Calculated properties

| Formula | Symmetry | Case | Theory | Remark | Result |
|---|---|---|---|---|---|
| triclinic In8GeSiO16 | P-1, #2 | - | PBEsol | - | CBM effective mass 0.22 mₑ |
| monoclinic SnGe2Si3N8 | Pm, #6 | (001) biaxial strain, ε∥ = +3.6%, ε⊥ = 0 | PBEsol | - | computed electronic band gap 1.89 eV |
| gray tin (Sn) | - | +3% [111] uniaxial strain | PBEsol | - | DOS within ~0.2 eV of EF 0.082 states/eV per atom; E_strained − E_unstrained 5.409 meV atom⁻¹; uniaxial stress (+ tensile, − compressive) 1.884 GPa |
| monoclinic Ti3VO8 | C2/m, #12 | - | PBEsol | - | net magnetization 0.08 μ_B/atom |
| rhombohedral Li2VBiO6 | R3, #146 | at the lattice parameters of Li2NbBiO6 | AM05 | - | computed minimum direct energy gap 0.919 eV |
| NiPS4 | C2/m | - | rVV10 | - | volume per atom 19.5 Å³ per atom |
| cubic CrIr3 | Pm-3m, #221 | - | LDA | - | volume per atom 13.2 Å³ per atom |
| GeSi4C4Sn | R3m | +0.8% biaxial strain in the (0001) plane | GFN1-xTB (tight binding) | - | DOS within ~0.2 eV of EF 0.092 states/eV per atom |
| orthorhombic Co3Pt3Al2 | Fmmm, #69 | spin-unpolarized | WC | - | DOS within ~0.4 eV of EF 1.251 states/eV per atom |
| Ge3Ga2Te6 | R3m | - | rev-vdW-DF2 | - | DOS within ~0.4 eV of EF 0.321 states/eV per atom |
| orthorhombic Ga4AlP5 | Imm2, #44 | -3.6% (001) biaxial strain | PBE | - | volume per atom 20.0 Å³ per atom |
| rhombohedral InGaAl2O6 | R3, #146 | - | PBE | - | static dielectric constant κ 14.0 |
| TiMoN2 | P63/mmc | - | PBE | - | C33 743.7 GPa; C44 214.2 GPa; Poisson's ratio νH in the Hill approximation 0.224; longitudinal wave velocity of the polycrystalline aggregate 8.984 km/s; S-wave velocity of the polycrystalline material 5.357 km/s; θD from the mean sound velocity 822.0 K |
| hexagonal LiI | P6_3mc, #186 | (0001) biaxial strain, ε∥ = -2.25%, ε⊥ = 0 | GLLB-SC | - | CBM effective mass 0.35 mₑ |
| cubic TaW3 | Pm-3n, #223 | +1% (110) biaxial strain | PET-OMAD-S (machine-learned potential) | - | volume per atom 16.6 Å³ per atom |
| monoclinic La2TaNbO8 | P2, #3 | +1% [001] uniaxial strain | PBE0 | - | computed minimum direct energy gap 6.041 eV |
| orthorhombic Pb2ZrHfO6 | Pmm2, #25 | - | optB88-vdW | - | CBM effective mass 0.32 mₑ |
| WMo2Ni2 | C2/m | +2% uniaxial strain along [100] | PBE | - | maximum first-shell bond length around molybdenum 3.029 Å; average Poisson strain -0.615 % |
| orthorhombic Si4CGe3 | Amm2, #38 | - | GFN1-xTB (tight binding) | - | DOS within ~0.2 eV of EF 0.155 states/eV per atom |
| CeLaTe6 | - | isolated sheet, -1% in-plane biaxial strain | PBEsol | doubtful | maximum first-shell bond length around lanthanum 3.358 Å |
| CdHg3Zn2S6 | P3m1 | - | WC | doubtful: the gap is so narrow that the bands may be crossed or inverted | computed minimum direct energy gap 0.080 eV |
| Re4S3Se5 | Cm | - | r2SCAN+rVV10 | doubtful: it includes the strain energy of another functional's geometry | heat of formation -0.34 eV/atom |
| trigonal Sn5S3Se7 | P3m1, #156 | (0001) biaxial strain, ε∥ = +3%, ε⊥ = 0 | rev-vdW-DF2 | - | E_strained − E_unstrained 17.20 meV atom⁻¹; mean in-plane stress σ∥ (positive = tensile) 3.446 GPa |
| monoclinic SnSiO4 | C2/m, #12 | - | r2SCAN | doubtful: it includes the strain energy of another functional's geometry | heat of formation -2.17 eV/atom |
| trigonal TaNbN2 | P3m1, #156 | at a pressure of 5 GPa | r2SCAN | - | dilatation ΔV/V -1.986 % |
| tetragonal Zr2CrB2 | P4/mbm, #127 | - | LDA | not the ground state; doubtful: it includes the strain energy of another functional's geometry | heat of formation -0.50 eV/atom |
| tetragonal In2AlP3 | I-4m2, #119 | - | PET-OMat-S (machine-learned potential) | - | Voigt–Reuss–Hill shear modulus 36.14 GPa; Hill-averaged Young's modulus 91.69 GPa; C11 122.3 GPa; C12 27.19 GPa; C13 49.93 GPa; C33 95.90 GPa |
| orthorhombic SiO2 | C222_1, #20 | -3% (100) biaxial strain | r2SCAN | - | E_strained − E_unstrained 9.380 meV atom⁻¹; mean in-plane stress σ∥ (positive = tensile) -3.055 GPa |
| monoclinic Mn4Ti2O9F2 | C2/m, #12 | - | r2SCAN | - | largest on-site spin moment 3.830 μ_B |
| Si2GeO6 | C2 | - | MACE-MPA-0 (machine-learned potential) | - | volume per atom 13.6 Å³ per atom |
| rhombohedral Sn2GeSi4 | R3m, #160 | (0001) biaxial strain, ε∥ = +1%, ε⊥ = 0 | PBE | - | DOS within ~0.4 eV of EF 0.134 states/eV per atom; E_strained − E_unstrained 2.117 meV atom⁻¹; mean in-plane stress σ∥ (positive = tensile) 1.431 GPa |
| Hf2ZrO6 | Immm | at 3 GPa | r2SCAN | - | computed electronic band gap 4.09 eV |